Computed values

Within HSE06, orthorhombic Cd1 Pd5 (Cmmm) is found to have a formation energy of -0.28 eV/atom.
Within r2SCAN+SOC, rhombohedral Al5 As1 Bi2 Sb2 (R3m) is found to have a formation energy of -0.18 eV/atom.
TiMoS4 (R3m) was studied in r2SCAN+D3(BJ), where its formation energy equals -1.23 eV/atom.
trigonal Mo2 S8 Zr1 (P-3m1) was studied in HSE06+D3(BJ), where its formation energy equals -0.54 eV/atom.
Within r2SCAN+rVV10, monoclinic Hg5 S2 Se1 Te2 (C2/m) is found to have a formation energy of -0.12 eV/atom.
Within MS-B86bl, tetragonal B1 C3 Ti3 (P4/mmm) is found to have a formation energy of -0.76 eV/atom.
BaAu2Al3 (P6/mmm) was studied in r2SCAN, where its formation energy equals -0.54 eV/atom.
cubic Ba3 O1 Zn1 (Pm-3m) was studied in rMS-RPBEl, where its formation energy equals -0.95 eV/atom.